Relaxed structures from a DFT study of the reaction O-SiH2(NEt2)* + NH3 → O-SiH(NH2)(NEt2)* + H2 (co-reactant's ligand exchange; following O-H* + SiH2(NEt2)2 → O-SiH2(NEt2)* + HNEt2; the grafted Si is bonded to one O of the surface) on α-cristobalite SiO2(101) with 4.9 single silanols per nm²

They can include metastable forms, forms that only their symmetry keeps from distorting, and reference structures, such as a clean host or a free molecule. Many lattices were held, and may come from another functional. Learned potentials proposed many of the starting structures, and made any amorphous part.

A slab (4 C, 27 H, 1 N, 64 O and 33 Si atoms), relaxed in r2SCAN+rVV10 with the first 40 atoms held:
129
Lattice="12.8567 0 0 -2.0524 12.6918 0 0 0 27.5" pbc="T T F"
H 7.08 2.814 6
H 3.353 5.987 6
H -0.375 9.16 6
H 8.755 12.333 6
H 1.73 0.184 6.474
H 10.859 3.357 6.474
H 7.132 6.53 6.474
H 3.405 9.703 6.474
O 5.86 1.102 7.332
O 2.133 4.275 7.332
O 11.262 7.448 7.332
O 7.535 10.621 7.332
Si 6.589 2.542 7.355
Si 2.862 5.715 7.355
Si -0.866 8.888 7.355
Si 8.264 12.061 7.355
Si 2.254 0.294 7.843
O 9.266 0.518 7.774
Si 11.383 3.467 7.843
O 5.539 3.691 7.774
Si 7.656 6.64 7.843
O 1.812 6.864 7.774
Si 3.929 9.813 7.843
O 10.942 10.037 7.774
O 0 2.816 7.898
O 9.129 5.989 7.898
O 5.402 9.162 7.898
O 1.675 12.335 7.898
Si 5.232 0.017 8.345
O 2.383 1.84 8.29
Si 1.505 3.19 8.345
O 11.512 5.013 8.29
Si 10.634 6.363 8.345
O 7.785 8.186 8.29
Si 6.907 9.536 8.345
O 4.058 11.358 8.29
O 7.806 2.577 8.414
O 4.078 5.75 8.414
O 0.351 8.923 8.414
O 9.48 12.096 8.414
Si 5.371 4.888 8.85
Si 9.106 1.722 8.851
O 10.409 2.676 8.866
O 6.68 5.84 8.869
Si 1.654 8.069 8.858
O 2.959 9.021 8.865
Si 10.776 11.238 8.852
O -0.773 12.189 8.868
O 5.297 0.656 9.821
O 1.538 3.828 9.826
O 10.676 6.972 9.84
O 6.91 10.163 9.835
O 5.119 4.282 10.325
O 10.533 10.673 10.345
O 8.921 1.164 10.357
O 1.481 7.538 10.375
Si 4.616 0.359 11.246
O 0.102 2.137 11.225
O 1.798 11.627 11.169
Si 0.888 3.556 11.273
O 9.193 5.334 11.267
Si 10.03 6.724 11.294
O 5.553 8.457 11.3
Si 6.296 9.896 11.302
O 3.568 1.546 11.563
O -0.125 4.758 11.631
O 9.028 7.945 11.625
O 5.262 11.08 11.681
Si 5.635 4.439 11.848
Si 9.405 1.359 11.889
Si 1.956 7.731 11.915
Si 11.074 10.853 11.861
O 7.116 3.804 11.982
O -0.307 10.222 11.979
O 10.877 0.747 12.121
O 3.426 7.107 12.147
O 5.768 5.995 12.247
O 9.504 2.917 12.324
Si 8.62 4.269 12.337
Si 1.205 10.663 12.34
O -1.657 12.413 12.269
O 5.76 0.38 12.391
Si 12.428 1.106 12.365
O 2.053 3.539 12.395
O 11.179 6.699 12.429
Si 4.989 7.403 12.404
O 2.056 9.284 12.368
O 7.488 9.944 12.393
Si 3.354 2.64 12.739
O 8.357 0.571 12.832
O 4.633 3.632 12.834
Si -0.324 5.879 12.791
O 0.901 6.932 12.84
Si 8.795 9.07 12.766
Si 5.047 12.248 12.777
O 10.071 10.062 12.856
O 1.279 11.498 13.725
O -0.228 1.805 13.828
O 8.725 5.025 13.782
O 5.212 7.994 13.899
H 3.182 0.886 14.083
O 3.041 1.848 14.129
H 0.681 1.814 14.161
O -0.452 5.176 14.244
H 6.126 8.154 14.174
O 8.448 8.348 14.186
O 4.848 11.591 14.238
H -0.555 4.217 14.253
H 8.811 7.463 14.312
H 1.88 11.222 14.501
H 8.652 4.485 14.573
H 1.06 8.979 14.977
H 3.603 9.241 15.07
H 1.927 7.616 15.678
Si 4.197 11.883 15.702
H 5.856 0.613 15.841
C 1.676 8.669 15.825
C 2.956 9.483 15.918
N 2.734 10.952 15.888
H 0.778 11.028 16.636
H 1.07 8.742 16.731
H 5.219 11.503 16.705
H 1.663 12.539 16.713
H 3.509 9.198 16.825
C 1.756 11.459 16.875
C 2.11 11.181 18.329
H 2.17 10.109 18.532
H 3.07 11.629 18.599
H 1.345 11.601 18.987

A slab (4 C, 28 H, 2 N, 64 O and 33 Si atoms), relaxed in r2SCAN+rVV10 with the first 40 atoms held:
131
Lattice="12.8567 0 0 -2.0524 12.6918 0 0 0 27.5" pbc="T T F"
H 7.08 2.814 6
H 3.353 5.987 6
H -0.375 9.16 6
H 8.755 12.333 6
H 1.73 0.184 6.474
H 10.859 3.357 6.474
H 7.132 6.53 6.474
H 3.405 9.703 6.474
O 5.86 1.102 7.332
O 2.133 4.275 7.332
O 11.262 7.448 7.332
O 7.535 10.621 7.332
Si 6.589 2.542 7.355
Si 2.862 5.715 7.355
Si -0.866 8.888 7.355
Si 8.264 12.061 7.355
Si 2.254 0.294 7.843
O 9.266 0.518 7.774
Si 11.383 3.467 7.843
O 5.539 3.691 7.774
Si 7.656 6.64 7.843
O 1.812 6.864 7.774
Si 3.929 9.813 7.843
O 10.942 10.037 7.774
O 0 2.816 7.898
O 9.129 5.989 7.898
O 5.402 9.162 7.898
O 1.675 12.335 7.898
Si 5.232 0.017 8.345
O 2.383 1.84 8.29
Si 1.505 3.19 8.345
O 11.512 5.013 8.29
Si 10.634 6.363 8.345
O 7.785 8.186 8.29
Si 6.907 9.536 8.345
O 4.058 11.358 8.29
O 7.806 2.577 8.414
O 4.078 5.75 8.414
O 0.351 8.923 8.414
O 9.48 12.096 8.414
Si 9.109 1.722 8.85
O 10.409 2.678 8.864
Si 5.378 4.892 8.854
O 6.679 5.849 8.865
Si 1.649 8.066 8.854
O 2.955 9.017 8.868
Si 10.778 11.238 8.854
O -0.774 12.191 8.866
O 5.254 0.638 9.833
O 1.537 3.833 9.823
O 10.671 7.017 9.817
O 6.91 10.159 9.835
O 10.551 10.67 10.349
O 8.939 1.157 10.353
O 5.188 4.311 10.351
O 1.435 7.495 10.351
O 0.106 2.149 11.237
O 9.167 5.371 11.197
Si 9.978 6.773 11.245
Si 4.59 0.4 11.282
Si 0.871 3.577 11.264
O 5.44 8.555 11.314
Si 6.255 9.957 11.294
O 1.739 11.685 11.281
O 3.577 1.622 11.593
O -0.164 4.774 11.592
O 8.971 7.988 11.574
O 5.28 11.202 11.619
Si 9.42 1.407 11.88
Si 5.659 4.532 11.887
Si 1.907 7.689 11.888
Si 11.058 10.857 11.877
O 7.136 3.931 12.139
O 3.375 7.057 12.108
O -0.331 10.222 12.052
O 10.88 0.78 12.154
O 9.545 2.979 12.234
O 5.768 6.103 12.247
O 2.035 9.245 12.299
O -1.666 12.42 12.272
O 5.752 0.443 12.408
Si 12.437 1.121 12.383
O 2.027 3.608 12.397
Si 8.679 4.336 12.351
O 11.128 6.759 12.384
Si 4.907 7.463 12.39
O 7.429 9.953 12.408
Si 1.197 10.629 12.396
Si 3.348 2.737 12.747
Si -0.408 5.894 12.738
O 8.35 0.67 12.834
O 4.614 3.742 12.84
O 0.858 6.896 12.837
Si 8.748 9.081 12.751
O 10.016 10.081 12.847
Si 5.057 12.327 12.765
O -0.175 1.813 13.842
O 8.912 5.046 13.805
O 5.03 8.069 13.899
O 1.367 11.301 13.857
H 9.822 5.007 14.138
H 0.74 1.781 14.162
O 3.001 2.001 14.16
O -0.765 5.161 14.151
H 8.667 7.376 14.2
H 5.919 8.286 14.211
O 8.439 8.315 14.155
O 4.917 11.617 14.189
H 3.376 1.122 14.304
H -0.417 4.27 14.284
H 1.977 10.831 14.493
H 7.697 11.195 14.739
H 3.538 9.236 15.115
N 3.199 10.081 15.574
Si 4.374 11.346 15.697
H 8.806 12.191 15.696
C 8.029 11.421 15.755
H 3.643 12.557 16.143
H 8.547 0.169 16.156
H 8.477 10.518 16.177
H 2.683 9.829 16.408
H 5.545 8.156 16.451
H 7.228 8.671 16.633
C 6.852 11.915 16.587
N 5.721 10.987 16.666
C 6.27 8.581 17.15
H 7.182 12.156 17.607
C 5.787 9.932 17.669
H 6.389 7.871 17.975
H 4.799 9.799 18.13
H 6.447 10.277 18.475

A slab (4 C, 28 H, 2 N, 64 O and 33 Si atoms), relaxed in r2SCAN+rVV10 with the first 40 atoms held:
131
Lattice="12.8567 0 0 -2.0524 12.6918 0 0 0 27.5" pbc="T T F"
H 7.08 2.814 6
H 3.353 5.987 6
H -0.375 9.16 6
H 8.755 12.333 6
H 1.73 0.184 6.474
H 10.859 3.357 6.474
H 7.132 6.53 6.474
H 3.405 9.703 6.474
O 5.86 1.102 7.332
O 2.133 4.275 7.332
O 11.262 7.448 7.332
O 7.535 10.621 7.332
Si 6.589 2.542 7.355
Si 2.862 5.715 7.355
Si -0.866 8.888 7.355
Si 8.264 12.061 7.355
Si 2.254 0.294 7.843
O 9.266 0.518 7.774
Si 11.383 3.467 7.843
O 5.539 3.691 7.774
Si 7.656 6.64 7.843
O 1.812 6.864 7.774
Si 3.929 9.813 7.843
O 10.942 10.037 7.774
O 0 2.816 7.898
O 9.129 5.989 7.898
O 5.402 9.162 7.898
O 1.675 12.335 7.898
Si 5.232 0.017 8.345
O 2.383 1.84 8.29
Si 1.505 3.19 8.345
O 11.512 5.013 8.29
Si 10.634 6.363 8.345
O 7.785 8.186 8.29
Si 6.907 9.536 8.345
O 4.058 11.358 8.29
O 7.806 2.577 8.414
O 4.078 5.75 8.414
O 0.351 8.923 8.414
O 9.48 12.096 8.414
Si 9.109 1.722 8.849
O 10.409 2.679 8.864
Si 5.378 4.891 8.853
O 6.679 5.849 8.865
Si 1.65 8.066 8.855
O 2.955 9.018 8.867
Si 10.778 11.238 8.855
O -0.774 12.191 8.866
O 5.247 0.639 9.832
O 1.536 3.836 9.823
O 10.666 7.02 9.816
O 6.911 10.16 9.834
O 5.19 4.302 10.347
O 8.941 1.157 10.351
O 1.445 7.496 10.354
O 10.557 10.672 10.352
O 0.104 2.158 11.241
O 9.158 5.385 11.202
Si 9.973 6.784 11.246
Si 4.585 0.413 11.283
Si 0.868 3.586 11.264
O 5.431 8.572 11.321
Si 6.25 9.972 11.292
O 1.736 11.697 11.3
O 3.571 1.637 11.589
O -0.167 4.784 11.588
O 8.968 8.002 11.574
O 5.278 11.223 11.599
Si 9.423 1.414 11.876
Si 5.662 4.532 11.88
Si 1.911 7.696 11.893
Si 11.06 10.863 11.882
O 7.137 3.931 12.143
O 3.379 7.068 12.127
O -0.33 10.23 12.068
O 10.88 0.785 12.155
O 9.551 2.988 12.221
O 5.775 6.108 12.218
O 2.038 9.253 12.298
O -1.667 12.427 12.273
O 5.753 0.469 12.401
Si 12.436 1.128 12.386
O 2.024 3.621 12.398
Si 8.68 4.34 12.352
O 11.124 6.77 12.384
Si 4.917 7.465 12.391
O 7.424 9.978 12.406
Si 1.199 10.635 12.412
Si 3.345 2.75 12.746
Si -0.411 5.904 12.735
Si 8.737 9.099 12.746
O 8.35 0.682 12.83
O 4.612 3.754 12.839
O 0.856 6.904 12.837
Si 5.054 12.344 12.75
O 10.014 10.089 12.851
O -0.178 1.819 13.845
O 8.916 5.039 13.81
O 5.085 8.045 13.906
O 1.376 11.294 13.876
H 9.827 4.999 14.14
O -0.771 5.17 14.147
O 8.4 8.334 14.147
H 0.734 1.783 14.17
O 3.002 2.013 14.159
H 8.693 7.416 14.225
H 5.998 8.167 14.201
O 4.894 11.62 14.165
H 3.376 1.133 14.303
H -0.413 4.285 14.287
H 1.987 10.824 14.515
H 3.676 9.371 15.009
H 7.648 11.858 14.96
N 3.28 10.138 15.552
H 8.728 10.614 15.622
Si 4.318 11.523 15.689
H 6.395 9.836 15.757
C 7.937 11.326 15.871
H 3.476 12.681 16.063
H 2.899 9.764 16.413
C 6.743 10.593 16.471
H 8.357 12.054 16.572
N 5.606 11.461 16.791
H 8.661 0.536 17.397
H 7.052 10.037 17.366
C 5.853 12.519 17.768
H 6.979 0.399 17.877
H 7.258 11.501 19.084
C 6.284 11.994 19.129
H 5.557 11.274 19.515
H 8.421 0.126 19.841

A slab (4 C, 28 H, 2 N, 64 O and 33 Si atoms), relaxed in r2SCAN+rVV10 with the first 40 atoms held:
131
Lattice="12.8567 0 0 -2.0524 12.6918 0 0 0 27.5" pbc="T T F"
H 7.08 2.814 6
H 3.353 5.987 6
H -0.375 9.16 6
H 8.755 12.333 6
H 1.73 0.184 6.474
H 10.859 3.357 6.474
H 7.132 6.53 6.474
H 3.405 9.703 6.474
O 5.86 1.102 7.332
O 2.133 4.275 7.332
O 11.262 7.448 7.332
O 7.535 10.621 7.332
Si 6.589 2.542 7.355
Si 2.862 5.715 7.355
Si -0.866 8.888 7.355
Si 8.264 12.061 7.355
Si 2.254 0.294 7.843
O 9.266 0.518 7.774
Si 11.383 3.467 7.843
O 5.539 3.691 7.774
Si 7.656 6.64 7.843
O 1.812 6.864 7.774
Si 3.929 9.813 7.843
O 10.942 10.037 7.774
O 0 2.816 7.898
O 9.129 5.989 7.898
O 5.402 9.162 7.898
O 1.675 12.335 7.898
Si 5.232 0.017 8.345
O 2.383 1.84 8.29
Si 1.505 3.19 8.345
O 11.512 5.013 8.29
Si 10.634 6.363 8.345
O 7.785 8.186 8.29
Si 6.907 9.536 8.345
O 4.058 11.358 8.29
O 7.806 2.577 8.414
O 4.078 5.75 8.414
O 0.351 8.923 8.414
O 9.48 12.096 8.414
Si 9.105 1.72 8.85
O 10.408 2.675 8.864
Si 5.377 4.889 8.853
O 6.679 5.847 8.867
Si 1.652 8.07 8.862
O 2.959 9.018 8.865
Si 10.776 11.238 8.852
O -0.774 12.19 8.867
O 5.292 0.659 9.816
O 1.537 3.821 9.831
O 10.666 7.003 9.824
O 6.892 10.166 9.834
O 8.915 1.147 10.348
O 5.179 4.281 10.339
O 10.534 10.675 10.346
O 1.464 7.552 10.386
Si 4.599 0.379 11.237
O 0.067 2.151 11.23
O 9.172 5.35 11.216
O 1.78 11.645 11.182
Si 0.87 3.559 11.272
Si 9.981 6.755 11.257
O 5.486 8.516 11.318
Si 6.262 9.939 11.302
O 3.547 1.577 11.519
O -0.13 4.779 11.613
O 8.976 7.969 11.595
O 5.254 11.146 11.671
Si 9.393 1.376 11.877
Si 5.645 4.485 11.877
Si 1.917 7.746 11.934
Si 11.055 10.861 11.868
O -0.324 10.241 12.011
O 10.855 0.743 12.128
O 7.129 3.9 12.13
O 9.532 2.945 12.241
O 5.734 6.051 12.237
O 3.384 7.124 12.178
O -1.677 12.424 12.272
O 5.736 0.43 12.383
Si 12.401 1.113 12.368
O 2.023 3.533 12.412
Si 8.67 4.306 12.356
O 11.134 6.744 12.393
Si 4.945 7.448 12.419
O 2.016 9.298 12.392
O 7.457 9.972 12.392
Si 1.188 10.692 12.365
Si 3.352 2.654 12.712
O 8.33 0.631 12.835
O 4.609 3.667 12.824
Si -0.388 5.902 12.753
Si 8.757 9.084 12.752
O 10.042 10.065 12.849
Si 5.024 12.301 12.784
O 0.859 6.925 12.85
O 1.265 11.56 13.729
O -0.241 1.812 13.831
O 8.891 4.998 13.82
O 5.171 8.022 13.917
H 3.131 0.847 13.983
O 3.111 1.819 14.099
H 0.651 1.741 14.196
H 9.801 4.97 14.151
O -0.728 5.171 14.171
H 6.081 8.207 14.189
O 8.41 8.348 14.164
O 4.802 11.632 14.233
H -0.408 4.267 14.282
H 8.706 7.435 14.269
H 1.822 11.343 14.564
H 3.545 9.501 14.83
H 1.04 9.109 14.982
H 4.975 1.439 15.215
H 2.012 7.757 15.561
Si 4.158 12.111 15.666
N 5.734 1.039 15.752
C 1.741 8.797 15.76
C 3 9.648 15.764
N 2.743 11.105 15.911
H 6.38 1.747 16.063
H 2.54 0.028 16.288
H 0.014 11.018 16.372
H 3.665 9.305 16.573
H 1.218 8.825 16.719
H 5.188 11.884 16.703
C 0.547 11.814 16.897
C 1.998 11.441 17.155
H 2.492 12.28 17.655
H 2.061 10.588 17.84
H 0.034 12.01 17.843

A slab (4 C, 28 H, 2 N, 64 O and 33 Si atoms), relaxed in r2SCAN+rVV10 with the first 40 atoms held:
131
Lattice="12.8567 0 0 -2.0524 12.6918 0 0 0 27.5" pbc="T T F"
H 7.08 2.814 6
H 3.353 5.987 6
H -0.375 9.16 6
H 8.755 12.333 6
H 1.73 0.184 6.474
H 10.859 3.357 6.474
H 7.132 6.53 6.474
H 3.405 9.703 6.474
O 5.86 1.102 7.332
O 2.133 4.275 7.332
O 11.262 7.448 7.332
O 7.535 10.621 7.332
Si 6.589 2.542 7.355
Si 2.862 5.715 7.355
Si -0.866 8.888 7.355
Si 8.264 12.061 7.355
Si 2.254 0.294 7.843
O 9.266 0.518 7.774
Si 11.383 3.467 7.843
O 5.539 3.691 7.774
Si 7.656 6.64 7.843
O 1.812 6.864 7.774
Si 3.929 9.813 7.843
O 10.942 10.037 7.774
O 0 2.816 7.898
O 9.129 5.989 7.898
O 5.402 9.162 7.898
O 1.675 12.335 7.898
Si 5.232 0.017 8.345
O 2.383 1.84 8.29
Si 1.505 3.19 8.345
O 11.512 5.013 8.29
Si 10.634 6.363 8.345
O 7.785 8.186 8.29
Si 6.907 9.536 8.345
O 4.058 11.358 8.29
O 7.806 2.577 8.414
O 4.078 5.75 8.414
O 0.351 8.923 8.414
O 9.48 12.096 8.414
Si 9.109 1.72 8.849
Si 10.775 11.237 8.849
O 10.408 2.678 8.866
Si 5.379 4.891 8.85
O 6.679 5.85 8.866
Si 1.652 8.066 8.856
O 2.956 9.021 8.867
O -0.774 12.188 8.869
O 5.244 0.655 9.826
O 1.543 3.83 9.826
O 10.676 7.011 9.82
O 6.896 10.178 9.831
O 8.945 1.14 10.349
O 5.205 4.283 10.338
O 10.518 10.655 10.332
O 1.473 7.495 10.359
O 0.133 2.135 11.244
O 9.21 5.348 11.216
Si 4.603 0.412 11.286
Si 0.894 3.564 11.274
Si 10.007 6.757 11.259
O 5.496 8.532 11.314
Si 6.284 9.945 11.305
O 1.806 11.67 11.289
O 3.581 1.613 11.634
O -0.141 4.759 11.613
O 8.99 7.959 11.604
O 5.281 11.15 11.702
Si 11.088 10.824 11.838
Si 9.46 1.374 11.868
Si 5.702 4.503 11.863
Si 1.957 7.691 11.895
O -0.299 10.177 11.917
O 10.919 0.74 12.125
O 7.176 3.89 12.12
O 3.427 7.066 12.132
O 9.589 2.944 12.224
O 5.82 6.074 12.202
O -1.623 12.383 12.235
O 2.07 9.247 12.31
O 5.803 0.486 12.374
Si 12.476 1.079 12.371
O 2.05 3.599 12.407
Si 8.718 4.296 12.35
O 11.165 6.754 12.391
Si 4.974 7.437 12.394
O 7.486 9.975 12.387
Si 1.194 10.613 12.368
Si -0.367 5.895 12.747
O 8.397 0.64 12.839
Si 3.376 2.745 12.781
O 4.668 3.728 12.836
O 0.904 6.889 12.836
Si 8.782 9.084 12.752
O 10.08 10.046 12.842
Si 5.073 12.337 12.775
O -0.138 1.735 13.844
O 8.936 4.967 13.824
O 1.168 11.276 13.827
O 5.175 8.002 13.904
H 9.849 4.945 14.147
H 0.766 1.658 14.184
O 3.069 2.091 14.23
O -0.719 5.188 14.176
H 6.089 8.162 14.18
O 8.418 8.364 14.17
H -0.312 4.332 14.35
H 8.763 7.475 14.309
O 4.829 11.748 14.261
H 1.869 11.123 14.524
H 3.787 1.557 14.639
H 5.992 1.68 14.886
H 1.68 8.756 14.986
H 4.066 9.478 15.393
N 5.461 1.06 15.493
Si 4.1 12.166 15.654
H 2.643 7.618 15.932
C 2.193 8.614 15.94
N 2.816 11.046 15.966
C 3.285 9.652 16.139
H 5.308 1.56 16.363
H 0.849 10.824 16.646
H 1.426 12.468 16.585
H 1.444 8.636 16.737
H 5.132 12.1 16.716
C 1.72 11.451 16.866
H 3.75 9.519 17.127
C 2.048 11.384 18.352
H 2.914 12.006 18.6
H 2.269 10.363 18.672
H 1.197 11.737 18.94

A slab (4 C, 28 H, 2 N, 64 O and 33 Si atoms), relaxed in r2SCAN+rVV10 with the first 40 atoms held:
131
Lattice="12.8567 0 0 -2.0524 12.6918 0 0 0 27.5" pbc="T T F"
H 7.08 2.814 6
H 3.353 5.987 6
H -0.375 9.16 6
H 8.755 12.333 6
H 1.73 0.184 6.474
H 10.859 3.357 6.474
H 7.132 6.53 6.474
H 3.405 9.703 6.474
O 5.86 1.102 7.332
O 2.133 4.275 7.332
O 11.262 7.448 7.332
O 7.535 10.621 7.332
Si 6.589 2.542 7.355
Si 2.862 5.715 7.355
Si -0.866 8.888 7.355
Si 8.264 12.061 7.355
Si 2.254 0.294 7.843
O 9.266 0.518 7.774
Si 11.383 3.467 7.843
O 5.539 3.691 7.774
Si 7.656 6.64 7.843
O 1.812 6.864 7.774
Si 3.929 9.813 7.843
O 10.942 10.037 7.774
O 0 2.816 7.898
O 9.129 5.989 7.898
O 5.402 9.162 7.898
O 1.675 12.335 7.898
Si 5.232 0.017 8.345
O 2.383 1.84 8.29
Si 1.505 3.19 8.345
O 11.512 5.013 8.29
Si 10.634 6.363 8.345
O 7.785 8.186 8.29
Si 6.907 9.536 8.345
O 4.058 11.358 8.29
O 7.806 2.577 8.414
O 4.078 5.75 8.414
O 0.351 8.923 8.414
O 9.48 12.096 8.414
Si 9.109 1.722 8.849
O 10.409 2.678 8.864
Si 5.377 4.891 8.854
O 6.679 5.848 8.866
Si 1.649 8.066 8.855
O 2.956 9.017 8.868
Si 10.777 11.238 8.853
O -0.773 12.19 8.867
O 5.266 0.639 9.832
O 1.538 3.831 9.824
O 10.677 7.012 9.818
O 6.903 10.152 9.841
O 8.937 1.156 10.35
O 5.186 4.305 10.349
O 10.545 10.673 10.348
O 1.434 7.502 10.355
O 0.108 2.14 11.232
O 9.167 5.364 11.193
Si 9.981 6.763 11.244
Si 4.596 0.386 11.276
Si 0.875 3.568 11.265
O 5.448 8.54 11.329
Si 6.261 9.944 11.307
O 1.755 11.665 11.255
O 3.573 1.6 11.586
O -0.16 4.763 11.598
O 8.974 7.98 11.568
O 5.281 11.18 11.653
Si 9.422 1.403 11.875
Si 5.657 4.513 11.885
Si 1.903 7.691 11.894
Si 11.06 10.854 11.873
O -0.327 10.22 12.033
O 10.88 0.772 12.146
O 7.138 3.918 12.132
O 3.371 7.057 12.109
O 9.552 2.974 12.231
Si 8.68 4.327 12.347
O 5.762 6.082 12.253
O 2.032 9.244 12.318
O -1.667 12.414 12.28
O 5.75 0.427 12.41
Si 12.435 1.116 12.381
O 2.032 3.59 12.397
O 11.126 6.746 12.388
Si 4.906 7.444 12.396
O 7.439 9.944 12.417
Si 1.197 10.633 12.386
Si 3.349 2.711 12.744
Si -0.407 5.884 12.742
Si 8.758 9.07 12.748
O 8.35 0.67 12.828
O 4.617 3.715 12.837
O 0.855 6.892 12.839
O 10.028 10.068 12.844
Si 5.059 12.325 12.78
O -0.185 1.816 13.837
O 8.91 5.038 13.801
O 1.355 11.336 13.832
O 5.037 8.034 13.912
H 9.816 4.987 14.14
H 3.323 1.05 14.246
H 0.725 1.774 14.169
O 3.011 1.962 14.152
O -0.756 5.151 14.157
H 8.719 7.369 14.201
O 8.457 8.298 14.151
O 4.921 11.654 14.224
H -0.425 4.252 14.275
H 5.938 8.128 14.25
H 1.978 10.874 14.476
H 7.612 12.143 14.936
H 3.532 9.33 14.981
H 6.666 9.886 15.283
H 8.878 10.973 15.348
N 3.172 10.141 15.484
Si 4.359 11.397 15.726
C 7.994 11.496 15.729
C 6.929 10.494 16.156
H 2.694 9.812 16.316
H 3.597 12.527 16.3
H 8.304 12.132 16.561
N 5.714 11.104 16.706
H 7.335 9.793 16.898
C 5.589 11.116 18.157
H 4.593 11.505 18.407
H 8.671 0.297 18.495
H 5.627 10.086 18.551
H 7.643 11.56 18.701
C 6.64 11.96 18.864
H 6.457 11.969 19.942
